First-principles data

amorphous InGaZnO4 of low density (5.24 g/cm³), O atom (bonded to 2 In, 1 Ga and 1 Zn; 2.78 Å from the defect) at an O vacancy (charge +2; the missing O was bonded to 2 In and 2 Zn; nearest metals Zn at 2.3 Å, Zn at 3.1 Å, In at 3.1 Å and In at 3.2 Å) / DFT (r2SCAN) (remark: such values missed their lab check; a learned potential made the glass) / C_Q (e²qQ/h) of ¹⁷O: 1.62 MHz / quadrupolar asymmetry parameter ηQ: 0.48
gallium zinc oxide (amorphous, 2 Ga per 1 Zn), O atom (bonded to 2 Ga and 1 Zn; 3.90 Å from the defect) at interstitial H (charge -1; as a hydroxyl; nearest metals Zn at 2.4 Å, Zn at 2.5 Å, Zn at 2.6 Å, Zn at 2.8 Å and Ga at 2.8 Å) / DFT (r2SCAN) (remark: such values missed their lab check; a learned potential made the glass; metals trap two of the electrons, and in HSE06 such forms are almost never as stable as charge +1; includes a lasting rearrangement of the glass) / C_Q (e²qQ/h) of ¹⁷O: 4.96 MHz / quadrupolar asymmetry parameter ηQ: 0.82
amorphous In-Ga-Zn oxide (In:Ga:Zn = 1:2:1), O atom (neighbours Ga at 1.79 Å (which has 4 O), In at 2.08 Å (5 O), In at 2.31 Å (6 O); 2.77 Å from the defect) at an O vacancy holding one H (charge -1; as H on metal; the missing O was bonded to 1 In and 2 Ga; nearest metals Ga at 1.9 Å, In at 2.5 Å, Ga at 2.7 Å, In at 3.0 Å and In at 3.6 Å) / HSE06 on r2SCAN geometries (remark: such values missed their lab check; a learned potential made the glass; metals trap two of the electrons, and in HSE06 such forms are almost never as stable as charge +1; includes a lasting rearrangement of the glass; the sign means little, as η is near 1) / C_Q (e²qQ/h) of ¹⁷O: 5.04 MHz / quadrupolar asymmetry parameter ηQ: 0.97
amorphous multicomponent oxide with In, Ga and Zn cations in a mole ratio of 4:2:3, O atom (bonded to 1 In, 2 Ga and 1 Zn; 3.24 Å from the defect) at an O vacancy holding one H (charge +1; as H on metal; the missing O was bonded to 3 In; nearest metals In at 2.0 Å, In at 2.2 Å, In at 2.2 Å, Ga at 3.0 Å and Zn at 3.1 Å) / HSE06 on r2SCAN geometries (remark: such values missed their lab check; a learned potential made the glass) / C_Q (e²qQ/h) of ¹⁷O: -1.79 MHz
amorphous In2O3, O atom (bonded to 4 In; 3.00 Å from the defect) at an O vacancy (charge 0; the missing O was bonded to 3 In; nearest metals In at 1.5 Å, In at 1.8 Å, In at 3.0 Å, In at 3.6 Å and In at 3.7 Å) / LAK on r2SCAN geometries (remark: such values missed their lab check; a learned potential made the glass) / C_Q (e²qQ/h) of ¹⁷O: -2.52 MHz
amorphous multicomponent oxide with In, Ga and Zn cations in a mole ratio of 2:2:1, O atom (bonded to 2 In and 2 Zn at 1.98 to 2.18 Å), melt-quench model no. 8, without defects / r2SCAN with semicore states (remark: such values missed their lab check; a learned potential made the glass) / C_Q (e²qQ/h) of ¹⁷O: 3.08 MHz
amorphous In-Ga-Zn oxide (In:Ga:Zn = 1:1:2), O atom (bonded to 2 In and 2 Zn; 3.35 Å from the defect) at interstitial H (charge -1; as H on metal; nearest metals Ga at 1.7 Å, In at 1.9 Å, Zn at 2.7 Å, In at 3.1 Å and Zn at 3.2 Å) / LAK on r2SCAN geometries (remark: such values missed their lab check; a learned potential made the glass; usually not the lowest form at this charge) / C_Q (e²qQ/h) of ¹⁷O: -1.72 MHz
amorphous multicomponent oxide with In, Ga and Zn cations in a mole ratio of 4:1:1, O atom (bonded to 1 In and 2 Ga at 1.85 to 2.13 Å), melt-quench model no. 1, without defects / LAK on r2SCAN geometries (remark: such values missed their lab check; a learned potential made the glass) / C_Q (e²qQ/h) of ¹⁷O: 4.92 MHz
amorphous multicomponent oxide with In, Ga and Zn cations in a mole ratio of 3:1:1, O atom (bonded to 3 In and 1 Ga; 3.03 Å from the defect) at interstitial H (charge -1; as H on metal; nearest metals In at 1.8 Å, Zn at 1.9 Å, Ga at 2.7 Å, In at 2.9 Å and In at 3.3 Å) / DFT (r2SCAN) (remark: such values missed their lab check; a learned potential made the glass; usually not the lowest form at this charge; the sign means little, as η is near 1) / C_Q (e²qQ/h) of ¹⁷O: -2.00 MHz / quadrupolar asymmetry parameter ηQ: 0.99
non-crystalline Ga2O3, O atom (bonded to 3 Ga; 3.01 Å from the defect) at interstitial H (charge -1; as a hydroxyl; nearest metals Ga at 2.0 Å, Ga at 2.5 Å, Ga at 2.5 Å, Ga at 3.1 Å and Ga at 3.7 Å) / HSE06 on r2SCAN geometries (remark: such values missed their lab check; a learned potential made the glass; metals trap two of the electrons, and in HSE06 such forms are almost never as stable as charge +1; the sign means little, as η is near 1) / C_Q (e²qQ/h) of ¹⁷O: 5.09 MHz
indium gallium oxide (amorphous, 3 In per 1 Ga), O atom (bonded to 4 In; 3.23 Å from the defect) at an O vacancy holding one H (charge +1; as H on metal; the missing O was bonded to 3 In and 1 Ga; nearest metals In at 2.0 Å, In at 2.2 Å, In at 2.3 Å, Ga at 2.9 Å and In at 3.7 Å) / HSE06 on r2SCAN geometries (remark: such values missed their lab check; a learned potential made the glass; the sign means little, as η is near 1) / C_Q (e²qQ/h) of ¹⁷O: -1.74 MHz
amorphous multicomponent oxide with In, Ga and Zn cations in a mole ratio of 2:1:1, O atom (bonded to 2 In and 1 Ga; 3.41 Å from the defect) at an O vacancy (charge +2; the missing O was bonded to 2 In and 1 Ga; nearest metals In at 2.2 Å, Ga at 2.9 Å, Zn at 3.2 Å, In at 3.4 Å and Ga at 3.8 Å) / HSE06 on r2SCAN geometries (remark: such values missed their lab check; a learned potential made the glass) / C_Q (e²qQ/h) of ¹⁷O: 5.10 MHz
gallium zinc oxide (amorphous, 1 Ga per 2 Zn), O atom (bonded to 4 Zn; 3.14 Å from the defect) at interstitial H (charge +1; as a hydroxyl; nearest metals Ga at 2.4 Å, Zn at 2.5 Å, Zn at 2.5 Å, Zn at 2.6 Å and Zn at 2.8 Å) / LAK on r2SCAN geometries (remark: such values missed their lab check; a learned potential made the glass; includes a lasting rearrangement of the glass) / C_Q (e²qQ/h) of ¹⁷O: -1.87 MHz
amorphous multicomponent oxide with In, Ga and Zn cations in a mole ratio of 1:1:4, O atom (bonded to 1 Ga and 3 Zn; 3.71 Å from the defect) at interstitial H (charge -1; as a hydroxyl; nearest metals Zn at 2.4 Å, Zn at 2.5 Å, Ga at 2.5 Å, Ga at 2.8 Å and In at 3.2 Å) / DFT (r2SCAN) (remark: such values missed their lab check; a learned potential made the glass; it may ionize in a larger cell; metals trap two of the electrons, and in HSE06 such forms are almost never as stable as charge +1; includes a lasting rearrangement of the glass) / C_Q (e²qQ/h) of ¹⁷O: -2.61 MHz / quadrupolar asymmetry parameter ηQ: 0.09
amorphous In-Ga-Zn oxide (In:Ga:Zn = 5:1:3), O atom (bonded to 1 In, 1 Ga and 2 Zn; 3.20 Å from the defect) at an O vacancy holding two H (charge +2; as one H on metal and a hydroxyl; the missing O was bonded to 3 In and 1 Ga; nearest metals Ga at 1.8 Å, In at 2.3 Å, In at 2.3 Å, In at 2.3 Å and In at 3.5 Å) / LAK on r2SCAN geometries (remark: such values missed their lab check; a learned potential made the glass) / C_Q (e²qQ/h) of ¹⁷O: 3.03 MHz
indium zinc oxide (amorphous, 1 In per 1 Zn), O atom (bonded to 2 In and 2 Zn at 2.00 to 2.32 Å), melt-quench model no. 2, without defects / HSE06 on r2SCAN geometries (remark: such values missed their lab check; a learned potential made the glass) / C_Q (e²qQ/h) of ¹⁷O: -2.52 MHz
amorphous multicomponent oxide with In, Ga and Zn cations in a mole ratio of 2:1:2, O atom (bonded to 2 In and 1 Zn at 1.90 to 2.22 Å), melt-quench model no. 4, without defects / LAK on r2SCAN geometries (remark: such values missed their lab check; a learned potential made the glass; the sign means little, as η is near 1) / C_Q (e²qQ/h) of ¹⁷O: 5.10 MHz
amorphous multicomponent oxide with In, Ga and Zn cations in a mole ratio of 1:3:2, O atom (bonded to 1 Ga and 2 Zn at 1.84 to 1.95 Å), melt-quench model no. 5, without defects / HSE06 on r2SCAN geometries (remark: such values missed their lab check; a learned potential made the glass) / C_Q (e²qQ/h) of ¹⁷O: 3.94 MHz
indium gallium oxide (amorphous, 1 In per 5 Ga), O atom (bonded to 1 In and 2 Ga; 2.55 Å from the defect) at an O vacancy holding two H (charge +2; as one H on metal and a hydroxyl; the missing O was bonded to 1 In and 3 Ga; nearest metals Ga at 1.9 Å, Ga at 2.2 Å, Ga at 2.3 Å, In at 2.5 Å and Ga at 3.6 Å) / LAK on r2SCAN geometries (remark: such values missed their lab check; a learned potential made the glass) / C_Q (e²qQ/h) of ¹⁷O: 4.96 MHz
indium gallium oxide (amorphous, 1 In per 1 Ga), O atom (bonded to 1 In and 2 Ga; 1.72 Å from the defect) at an O vacancy (charge +2; the missing O was bonded to 1 In and 2 Ga; nearest metals Ga at 1.9 Å, In at 2.5 Å, Ga at 2.7 Å, In at 3.4 Å and Ga at 3.5 Å) / HSE06 on r2SCAN geometries (remark: such values missed their lab check; a learned potential made the glass; includes a lasting rearrangement of the glass) / C_Q (e²qQ/h) of ¹⁷O: 5.49 MHz
amorphous multicomponent oxide with In, Ga and Zn cations in a mole ratio of 1:4:1, O atom (bonded to 3 Ga; to 2 In and 1 Ga without the defect; 2.61 Å from the defect) at interstitial H (charge -1; as a hydroxyl; nearest metals Ga at 2.4 Å, Ga at 2.5 Å, In at 2.6 Å, Ga at 2.7 Å and In at 2.9 Å) / LAK on r2SCAN geometries (remark: such values missed their lab check; a learned potential made the glass; metals trap two of the electrons, and in HSE06 such forms are almost never as stable as charge +1; includes a lasting rearrangement of the glass) / C_Q (e²qQ/h) of ¹⁷O: 4.96 MHz
amorphous multicomponent oxide with In, Ga and Zn cations in a mole ratio of 10:1:1, O atom (neighbours In at 2.11 Å (which has 5 O), In at 2.23 Å (4 O), In at 2.25 Å (5 O), In at 2.34 Å (5 O); 2.09 Å from the defect) at an O vacancy (charge +2; the missing O was bonded to 4 In; nearest metals In at 2.1 Å, In at 2.3 Å, In at 2.7 Å, In at 2.9 Å and In at 3.2 Å) / LAK on r2SCAN geometries (remark: such values missed their lab check; a learned potential made the glass) / C_Q (e²qQ/h) of ¹⁷O: -2.50 MHz / quadrupolar asymmetry parameter ηQ: 0.48
amorphous multicomponent oxide with In, Ga and Zn cations in a mole ratio of 1:3:6, O atom (bonded to 1 In, 1 Ga and 2 Zn; 3.15 Å from the defect) at interstitial H (charge +1; as a hydroxyl; nearest metals Zn at 2.4 Å, Zn at 2.5 Å, Zn at 2.6 Å, Zn at 2.8 Å and Zn at 2.9 Å) / LAK on r2SCAN geometries (remark: such values missed their lab check; a learned potential made the glass; includes a lasting rearrangement of the glass) / C_Q (e²qQ/h) of ¹⁷O: 4.49 MHz
amorphous multicomponent oxide with In, Ga and Zn cations in a mole ratio of 5:1:6, O atom (bonded to 1 In and 3 Zn; 3.33 Å from the defect) at interstitial H (charge -1; as H on metal; nearest metals In at 1.9 Å, Zn at 1.9 Å, Zn at 3.0 Å, In at 3.1 Å and In at 3.3 Å) / LAK on r2SCAN geometries (remark: such values missed their lab check; a learned potential made the glass; usually not the lowest form at this charge) / C_Q (e²qQ/h) of ¹⁷O: 3.46 MHz